Calculated properties

formula	symmetry	method	K_0 [GPa]
Zr₂O₃Se	No. 4	r2SCAN	127
Gd2Mo3O12	Ia-3d	r2SCAN	30
Co4Al5Si	P3m1	r2SCAN	153
BeAl2Si34C36	Cm	r2SCAN	222